At the optB88-vdW//rev-vdW-DF2 level, the surface reaction N2H4(ads) → 2 NH2(ads) on Mo(110) with N(CH3)2 preadsorbed at a coverage of 4.5 nm⁻² (1.12 nm² cell) (remark: the same calculation in rev-vdW-DF2 missed its lab check on clean surfaces' barriers; the barrier may be too high, as the path starts above the reactants' lowest state; the layer rearranges into a higher form than its reference, and a lower one may exist) shows a TS energy shift, covered minus clean surface, gas-referenced of 1.52 eV. At the rev-vdW-DF2 level, CH3CH2OH* → CH3CHOH* + H* on Ru(0001) precovered with 9.8 CO/nm² (1.02 nm² cell) (remark: this method missed its lab check on clean surfaces' barriers; the barrier may be too high, as the path starts above the reactants' lowest state; it binds differently on the clean surface) shows a TS energy shift, covered minus clean surface, gas-referenced of 0.46 eV.